DFT results

r²SCAN-L predicts that tetragonal CoPt4 intermetallic (I4/mmm) (biaxial ε_∥ = +1.6%, (001) plane) has a density of states within about 0.2 eV of the Fermi energy of 1.386 states/eV per atom, a spin polarization near E_F of -21.68 %, a highest spin magnetic moment among all atomic sites of 2.066 Bohr magnetons and a mean in-plane stress (negative in compression) of 4.252 GPa.
SCAN gives cubic VReFe4 intermetallic (F-43m) (remark: doubtful) a density of states within about 0.2 eV of the Fermi energy of 1.149 states/eV per atom, a spin polarization near E_F of -28.18 % and a highest spin magnetic moment among all atomic sites of 2.377 Bohr magnetons.
PBEsol predicts that tetragonal EuAg2Si2 (europium silver silicide) (I4/mmm) ((110)-plane biaxial strain: +1.6%, cell clamped out of plane) has a density of states within about 0.2 eV of the Fermi energy of 1.447 states/eV per atom, a spin polarization near E_F of 80.56 %, a highest spin magnetic moment among all atomic sites of 6.463 Bohr magnetons, a strain energy per atom of 6.168 meV atom⁻¹ and a mean in-plane stress (negative in compression) of 3.357 GPa.
MS-B86bl gives hexagonal Hf6Bi2As (hafnium bismuth arsenide) (P-62m) a density of states within about 0.2 eV of the Fermi energy of 0.730 states/eV per atom.